DFT results

We ran harmonic transition-state theory on optB88-vdW//rev-vdW-DF2 on the reaction Mo(CH2CHCH2)* + O* → Mo* + CH2CH(CH2)O* on Mo(111) (remark: the same calculation in rev-vdW-DF2 missed its lab check on barriers; the saddle has no imaginary mode on a rigid slab; the saddle is only one stage's, and another may be higher; DFT didn't follow the whole path) and found that its log10 of the forward rate constant in s⁻¹ (200 °C, per site at unit coverages) is -9.8, its log10 of the forward rate constant in s⁻¹ (300 °C, per site at unit coverages) is -5.9, its log10 of the forward rate constant in s⁻¹ (400 °C, per site at unit coverages) is -3.2 and its log10 of the backward rate constant in s⁻¹ (300 °C, per site at unit coverages) is 7.3.
When the reaction AlH(hfac)* → Al(hfac)* + H* on Ir(111) (hfac: hexafluoroacetylacetonate) is calculated with harmonic transition-state theory on RPBE//rev-vdW-DF2 (remark: a bond is so stretched that an adsorbate may be little more than its pieces; the barrier may be far too high, as the path may not begin at the reactant's lowest pose), the log10 of the forward rate constant in s⁻¹ (200 °C) is 4.9, the log10 of the forward rate constant in s⁻¹ (300 °C) is 6.2 and the log10 of the forward rate constant in s⁻¹ (400 °C) is 7.1.
When the reaction OH* → H* + O* on Ru(0001) precovered with 11.8 O per nm² (1.02 nm² cell) is calculated with harmonic transition-state theory on RPBE//rev-vdW-DF2 (remark: the layer rearranges into a higher form than its reference, and a lower one may exist), the log10 of the forward rate constant in s⁻¹ (200 °C) is -0.5, the log10 of the forward rate constant in s⁻¹ (300 °C) is 1.9, the log10 of the forward rate constant in s⁻¹ (400 °C) is 3.5 and the log10 of the backward rate constant in s⁻¹ (300 °C, per site at unit coverages) is 6.0.
When SiI₂N(C(CH₃)(NCH₃))(CH₃)* → Me-amd* + SiI₂* on Si-terminated RhSi(011) (MnP-type, b < a < c) (Me-amd: N,N'-dimethylacetamidinate) is calculated with harmonic transition-state theory on r²SCAN+rVV10//rev-vdW-DF2 (remark: the same calculation in rev-vdW-DF2 missed its lab check on barriers), the log10 of the forward rate constant in s⁻¹ (200 °C) is 5.2, the log10 of the forward rate constant in s⁻¹ (300 °C) is 6.4, the log10 of the forward rate constant in s⁻¹ (400 °C) is 7.3 and the log10 of the backward rate constant in s⁻¹ (300 °C, per site at unit coverages) is 3.6.